Calculated properties

| Crystal | Symmetry | Case | Theory | Remark | Result |
|---|---|---|---|---|---|
| ZrMoSe3Te | No. 156 | (0001) biaxial strain, ε = +1% | r2SCAN+rVV10 | - | density of states within about 0.2 eV of the Fermi level 0.296 states/eV per atom; energy relative to the unstrained cell 1.425 meV/atom; mean in-plane stress, positive in tension 1.019 GPa |
| MoRh2Zn | No. 123 | - | AM05 | - | lowest optical phonon at the zone centre (negative if imaginary) 141.9 cm⁻¹ |
| Sr2H4SeS3 | No. 8 | -2% [001] uniaxial strain | HSE06+D3(BJ) | - | calculated smallest direct gap 4.429 eV; energy relative to the unstrained cell 0.546 meV/atom; uniaxial stress, positive in tension -0.380 GPa |
| YSc2In3N6 | No. 164 | - | GGA-PBEsol | - | electron effective mass 0.35 electron masses |
| Zr4TiNb3Ge4 | No. 121 | - | MS-B86bl | - | density of states within about 0.4 eV of the Fermi level 0.549 states/eV per atom |
| HfCr5Ga2 | P-4m2 | - | HSE12s | - | calculated band gap 0.00 eV |
| MoW2N6 | No. 21 | - | r²SCAN | - | highest zone-centre vibration of the computed cell 1189 cm⁻¹; energy of mixing from WN2 and MoN2 in the P6422 structure 2.893 meV/atom |
| CaScCuTe3 | No. 63 | - | r²SCAN | - | electron effective mass 0.69 electron masses |
| LaPdMnGe2 | I-4m2 | -1% biaxial strain in the (110) plane | r²SCAN | - | lattice constant a 4.281 Å; lattice constant c 10.56 Å; density 7.648 g/cm³; mean distance to the nearest neighbour 2.677 Å; shortest distance from Mn to its first shell of neighbours 2.547 Å; longest distance from Mn to its first shell of neighbours 2.547 Å |
| LiZn2GaSe4 | No. 121 | - | PBEsol on HSE06 bands + spin-orbit coupling | - | electron mobility at 300 K (mean over directions) 453.2 cm²/(V s); electron mobility at 300 K (in the basal plane) 458.9 cm²/(V s); electron mobility at 300 K (along c) 441.8 cm²/(V s); hole mobility at 300 K (mean over directions) 54.13 cm²/(V s); hole mobility at 300 K (in the basal plane) 49.68 cm²/(V s); hole mobility at 300 K (along c) 63.04 cm²/(V s) |
| KBiSSe | R3m | - | PET-OMAD-S (machine-learned potential) | without LO-TO splitting | highest zone-center phonon 222 cm⁻¹ |
| Li2CdPbBr6 | No. 146 | - | optB88-vdW | - | elastic Debye temperature 154.2 K |